Calculated properties

| crystal | symmetry | system | theory | remark | lower end of the stable charge-state range [e] |
|---|---|---|---|---|---|
| YAl3N4 | Cm | interstitial Co, an ordered alloy | HSE | a lower state may be missing; a further charge may be stable; a charge may not be stable; this method missed its lab check | -1 |
| HfZrO4 | P21 | La on Zr's site, an ordered alloy | HSE | not checked against measurements | -1 |